Computed values

Compound & Case & Theory & Remark & Lower limit of log10 of the uptake rate on TiSi₂(001) over that on SiO₂ at 250 °C & Lower limit of log10 of the uptake rate on TiSi₂(001) over that on SiO₂ at 350 °C & Upper limit of lg(R_TiSi₂(001)/R_SiO₂) at T = 250 °C & Upper limit of lg(R_TiSi₂(001)/R_SiO₂) at T = 350 °C \\
\hline
bare (001) face of TiSi₂ in the C54 structure versus a-SiO₂ with an areal OH density of 4.1 nm⁻² & initial uptake of tricarbonyl(trimethylenemethane)ruthenium with no inhibitor, precursor pressure of 10 Pa & transition-state theory on r²SCAN+rVV10 (no better than guessing on published processes) & this method missed its lab check on sticking probabilities; first steps on ideal surfaces, not a film's selectivity; one patch of a glass that a learned potential made; the limits are for a further step that takes 1 s or no time; the reference surface relaxed to a lower form; the slab has a lower form; this approach missed its lab check on selectivity; uptake on TiSi2(001) may be too high & 7.3 & 7.0 & 8.8 & 10.3 \\